Relaxed structures from a DFT study of Ag on Zn's site next to N on O's site in ZnO (P63mc)

They can include metastable forms, forms that only their symmetry keeps from distorting, and reference structures, such as a clean host or a free molecule. Many lattices were held, and may come from another functional. Learned potentials proposed many of the starting structures, and made any amorphous part.

A supercell with the defect (1 Ag, 1 N, 35 O and 35 Zn atoms, charge +2, net moment 2 μB), relaxed in r2SCAN:
72
Lattice="1.6177 -8.4059 -5.2115 -1.6177 8.4059 -5.2115 9.7063 0 -5.2115" pbc="T T T"
O 8.101 -0.93 -13.655
Zn 9.715 -1.876 -13.031
Zn 8.211 0.903 -12.983
O 8.065 -4.674 -11.053
O 9.703 -1.882 -11.065
O 6.483 3.745 -11.056
O 8.075 6.541 -11.075
O 6.511 -1.843 -11.022
O 4.864 0.931 -10.978
O 8.117 0.945 -11.034
Zn 3.195 1.899 -10.493
Zn 6.456 -3.718 -10.41
Zn 9.709 -3.714 -10.439
Zn 1.602 -0.96 -10.43
Zn 4.851 -1.018 -10.44
Zn 8.129 -0.913 -10.412
Zn 6.548 1.907 -10.438
Zn 4.89 4.661 -10.43
Zn 8.107 4.684 -10.426
O 9.691 -3.756 -8.475
O 3.177 -3.668 -8.464
O 1.588 -0.915 -8.478
O -0.001 1.91 -8.496
O 1.579 4.699 -8.484
O 4.874 4.655 -8.48
O 8.064 4.678 -8.46
O 8.193 -6.555 -8.398
O 6.484 -3.726 -8.431
O 4.853 -0.961 -8.432
O 8.109 -0.926 -8.441
O 3.214 1.897 -8.447
O 6.456 1.88 -8.441
Zn 4.839 0.922 -8.259
Zn 1.589 -4.653 -7.852
Zn 1.557 0.934 -7.856
Zn 3.209 3.828 -7.866
Zn 8.096 -4.66 -7.799
Zn 9.697 -1.915 -7.829
Zn 3.174 -1.814 -7.83
Zn 6.514 -1.843 -7.826
Zn 8.046 0.924 -7.823
Zn 6.474 3.747 -7.82
Zn -0.012 3.75 -7.813
Zn 1.59 6.529 -7.782
Zn 4.958 6.459 -7.763
Zn 6.798 -7.675 -7.667
Zn 4.81 -4.346 -7.738
O 1.584 -4.684 -5.881
O 3.217 -1.857 -5.853
O 1.555 0.876 -5.914
O 3.262 3.862 -5.922
O 3.222 -7.48 -5.843
O 4.838 -4.629 -5.821
O 6.466 -1.847 -5.849
O 8.055 0.916 -5.847
Ag 3.685 1.639 -5.841
O -0.001 3.745 -5.849
O 1.604 6.538 -5.831
Zn 1.612 -6.53 -5.233
Zn 3.155 -3.752 -5.221
Zn 1.586 -0.916 -5.22
Zn 8.102 -0.947 -5.192
Zn 0.063 1.888 -5.224
Zn 1.632 4.635 -5.233
Zn 4.832 -1.25 -5.082
Zn 6.708 2.02 -5.086
N 3.816 1.529 -3.728
O 1.614 -0.953 -3.244
O 4.917 -1.042 -3.184
O -0.082 1.888 -3.249
O 2.822 2.113 -3.207
Zn 1.327 0.8 -2.544

A supercell with the defect (1 Ag, 1 N, 35 O and 35 Zn atoms, charge +2, net moment 2 μB), relaxed in HSE06:
72
Lattice="1.6177 -8.4059 -5.2115 -1.6177 8.4059 -5.2115 9.7063 0 -5.2115" pbc="T T T"
O 8.099 -0.932 -13.654
Zn 9.714 -1.878 -13.033
Zn 8.215 0.899 -12.98
O 9.701 -1.882 -11.065
O 6.488 3.744 -11.056
O 8.074 6.54 -11.073
O 8.069 -4.68 -11.05
O 6.515 -1.843 -11.02
O 4.868 0.928 -10.969
O 8.111 0.94 -11.033
Zn 3.192 1.904 -10.511
Zn 6.464 -3.719 -10.409
Zn 9.712 -3.708 -10.44
Zn 1.6 -0.958 -10.431
Zn 4.852 -1.028 -10.443
Zn 8.13 -0.915 -10.409
Zn 6.553 1.908 -10.44
Zn 4.898 4.653 -10.431
Zn 8.11 4.685 -10.424
Zn 8.385 -6.364 -10.268
O 9.692 -3.756 -8.475
O 3.18 -3.668 -8.461
O 1.588 -0.92 -8.479
O -0.003 1.908 -8.499
O 3.205 1.902 -8.467
O 1.578 4.7 -8.489
O 4.88 4.654 -8.482
O 8.064 4.674 -8.456
O 8.195 -6.552 -8.386
O 6.487 -3.718 -8.429
O 4.85 -0.955 -8.433
O 8.107 -0.924 -8.437
O 6.453 1.877 -8.442
O 3.297 7.359 -8.384
Zn 4.829 0.93 -8.319
Zn 1.591 -4.655 -7.855
Zn 1.557 0.93 -7.866
Zn 3.211 3.83 -7.876
Zn 8.097 -4.654 -7.796
Zn 9.693 -1.916 -7.829
Zn 3.175 -1.811 -7.831
Zn 6.51 -1.834 -7.825
Zn 8.042 0.927 -7.825
Zn -0.01 3.748 -7.816
Zn 6.475 3.741 -7.819
Zn 1.584 6.524 -7.778
Zn 4.961 6.454 -7.759
Zn 6.814 -7.686 -7.659
Zn 4.814 -4.338 -7.74
O 3.222 -7.482 -5.85
O 1.582 -4.686 -5.882
O 3.221 -1.859 -5.851
O 1.528 0.861 -5.926
Ag 3.613 1.685 -5.85
O 3.261 3.899 -5.934
O 4.84 -4.622 -5.825
O 6.469 -1.852 -5.847
O 8.064 0.915 -5.847
O -0.001 3.745 -5.849
O 1.6 6.546 -5.831
Zn 1.624 -6.531 -5.235
Zn 3.151 -3.756 -5.225
Zn 1.587 -0.921 -5.221
Zn 8.103 -0.947 -5.192
Zn 0.052 1.886 -5.227
Zn 1.626 4.645 -5.233
Zn 4.838 -1.309 -5.056
N 3.814 1.532 -3.724
O 1.61 -0.957 -3.244
O -0.08 1.885 -3.249
O 2.847 2.1 -3.173
Zn 1.323 0.795 -2.548

A supercell with the defect (1 Ag, 1 N, 35 O and 35 Zn atoms, charge +2, net moment 2 μB), relaxed in PBEsol:
72
Lattice="1.6177 -8.4059 -5.2115 -1.6177 8.4059 -5.2115 9.7063 0 -5.2115" pbc="T T T"
O 8.102 -0.932 -13.658
Zn 9.714 -1.879 -13.03
Zn 8.204 0.903 -12.989
O 8.067 -4.665 -11.059
O 9.7 -1.883 -11.064
O 6.479 3.746 -11.059
O 8.073 6.542 -11.074
O 6.505 -1.841 -11.025
O 4.863 0.933 -11.005
O 8.115 0.946 -11.037
Zn 3.206 1.892 -10.484
Zn 6.459 -3.715 -10.413
Zn 9.711 -3.717 -10.436
Zn 1.603 -0.964 -10.431
Zn 4.851 -1.001 -10.437
Zn 8.125 -0.914 -10.416
Zn 6.536 1.902 -10.442
Zn 4.889 4.671 -10.428
Zn 8.104 4.683 -10.429
O 9.692 -3.755 -8.472
O 3.182 -3.674 -8.466
O 1.589 -0.921 -8.478
O 0.003 1.906 -8.489
O 1.582 4.694 -8.478
O 4.875 4.657 -8.479
O 8.068 4.675 -8.463
O 8.195 -6.552 -8.413
O 6.483 -3.725 -8.435
O 4.853 -0.957 -8.432
O 8.107 -0.925 -8.445
O 3.218 1.893 -8.432
O 6.46 1.88 -8.446
Zn 4.847 0.925 -8.201
Zn 1.559 0.926 -7.852
Zn 3.215 3.827 -7.861
Zn 1.591 -4.653 -7.848
Zn 8.095 -4.664 -7.803
Zn 9.695 -1.913 -7.828
Zn 3.177 -1.816 -7.831
Zn 6.513 -1.843 -7.827
Zn 8.049 0.924 -7.825
Zn -0.012 3.748 -7.811
Zn 6.476 3.748 -7.823
Zn 1.596 6.528 -7.784
Zn 4.954 6.464 -7.767
Zn 6.796 -7.675 -7.694
Zn 4.813 -4.342 -7.729
O 1.589 -4.682 -5.879
O 3.21 -1.863 -5.856
O 6.462 -1.84 -5.852
O 1.56 0.875 -5.909
O 3.263 3.851 -5.916
O 3.221 -7.478 -5.832
O 4.842 -4.635 -5.815
O 8.052 0.921 -5.85
Ag 3.672 1.642 -5.808
O 0.001 3.744 -5.847
O 1.61 6.538 -5.832
Zn 1.605 -6.527 -5.226
Zn 3.163 -3.752 -5.215
Zn 1.584 -0.921 -5.217
Zn 8.1 -0.942 -5.195
Zn 0.058 1.886 -5.227
Zn 1.633 4.637 -5.234
Zn 4.823 -1.213 -5.105
Zn 6.669 2.009 -5.11
N 3.824 1.524 -3.743
O -0.074 1.888 -3.252
O 1.615 -0.953 -3.241
O 4.915 -1.045 -3.197
O 2.836 2.102 -3.205
Zn 1.322 0.796 -2.53

A supercell with the defect (1 Ag, 1 N, 35 O and 35 Zn atoms, charge +2, net moment 2 μB), relaxed in RPBE:
72
Lattice="1.6177 -8.4059 -5.2115 -1.6177 8.4059 -5.2115 9.7063 0 -5.2115" pbc="T T T"
O 8.101 -0.93 -13.656
Zn 9.714 -1.878 -13.032
Zn 8.199 0.915 -13.004
O 8.05 -4.696 -11.052
O 9.703 -1.894 -11.062
O 6.46 3.755 -11.065
O 8.078 6.544 -11.083
O 6.498 -1.846 -11.036
O 4.859 0.935 -10.955
O 8.12 0.956 -11.042
Zn 3.194 1.9 -10.46
Zn 6.446 -3.722 -10.422
Zn 9.693 -3.745 -10.443
Zn 1.614 -0.968 -10.434
Zn 4.849 -1.011 -10.416
Zn 8.123 -0.912 -10.433
Zn 6.545 1.918 -10.427
Zn 4.87 4.7 -10.43
Zn 8.095 4.682 -10.437
O 9.685 -3.767 -8.477
O 3.171 -3.664 -8.471
O 1.584 -0.907 -8.478
O 8.121 -0.925 -8.459
O 0.009 1.911 -8.489
O 1.59 4.693 -8.469
O 4.86 4.653 -8.476
O 8.06 4.677 -8.467
O 8.172 -6.571 -8.435
O 6.485 -3.732 -8.44
O 4.862 -0.978 -8.412
O 3.235 1.881 -8.42
O 6.466 1.885 -8.431
Zn 4.869 0.904 -8.173
Zn 8.09 -4.689 -7.816
Zn 1.587 -4.65 -7.848
Zn 6.54 -1.854 -7.823
Zn 9.705 -1.925 -7.841
Zn 3.165 -1.81 -7.82
Zn 1.565 0.939 -7.833
Zn 8.054 0.92 -7.821
Zn -0.011 3.755 -7.813
Zn 3.211 3.807 -7.836
Zn 6.468 3.758 -7.815
Zn 1.62 6.537 -7.799
Zn 4.939 6.47 -7.788
Zn 4.807 -4.316 -7.722
Zn 6.801 -7.679 -7.632
O 1.6 -4.672 -5.877
O 1.618 0.9 -5.882
O 3.264 3.772 -5.884
O 3.218 -7.475 -5.825
O 4.838 -4.635 -5.814
O 3.229 -1.835 -5.846
O 6.453 -1.81 -5.85
O 8.029 0.923 -5.846
Ag 3.785 1.563 -5.801
O -0.005 3.744 -5.846
O 1.619 6.524 -5.837
Zn 1.582 -6.522 -5.23
Zn 3.172 -3.723 -5.211
Zn 4.832 -1.033 -5.165
Zn 1.581 -0.916 -5.221
Zn 8.109 -0.941 -5.196
Zn 0.08 1.884 -5.23
Zn 6.53 1.918 -5.163
Zn 1.642 4.616 -5.239
N 3.814 1.535 -3.694
O -0.076 1.891 -3.254
O 1.626 -0.957 -3.243
O 4.916 -1.013 -3.226
O 2.801 2.126 -3.238
Zn 1.307 0.784 -2.52
